Simulation summary

cubic Mo (Im-3m), interstitial C-C pair, 108-site supercell, C–C distance 2.86 Å, 2 shared host neighbors, each C coordinated by 6 Mo by r2SCAN → change in total relaxation volume on association of the two defects -0.8 Å^3, largest displacement among the host lattice atoms 0.43 Å, QTAIM atomic charge q(C) -1.47 e, shortest C-Mo interatomic distance 1.97 Å
cubic Cu (Fm-3m), F_Cu-O_i pair, 108-site supercell, pair separation 3.26 Å, 1 common host neighbor, O coordinated by 6 Cu by r2SCAN → change in total relaxation volume on association of the two defects 1.0 Å^3, largest displacement among the host lattice atoms 0.32 Å, QTAIM atomic charge q(F) -0.76 e, shortest F-Cu interatomic distance 2.17 Å, F off-site displacement 0.67 Å, QTAIM atomic charge q(O) -1.14 e